First-principles data

rev-vdW-DF2 run on adsorbed palladium cluster of 6 atoms on single-layer MoTe2, putative global minimum, unreacted with the surface (remark: the same calculation in r2SCAN+rVV10 missed its lab check; rests on an intact structure that is metastable against reacting with the surface) finished: energy to split into adsorbed clusters of 4 and 2 atoms = 0.92 eV, energy to split into adsorbed clusters of 3 and 3 atoms = 0.70 eV